SCAN0 predicts that AgInSe4Zn2 (space group I-42m, tetragonal) (-4.5% biaxial strain in the (001) plane) has a calculated VBM–CBM gap of 2.31 eV.
GGA-PBEsol gives wurtzite BeO (space group P63mc) (-1.5% biaxial strain in the (11-20) plane) an energy difference ΔE with respect to the unstrained lattice of 5.289 meV atom⁻¹ and an average of the two in-plane principal stresses (tension taken as positive) of -7.617 GPa.